DFT results

Compound	Case	Theory	Energy of mixing from SnGeSe2 and SnGeTe2 as such sheets [meV/atom]
Sn2Ge2TeSe3	atomically thin sheet	MACE-MPA-0 (machine-learned potential)	23.42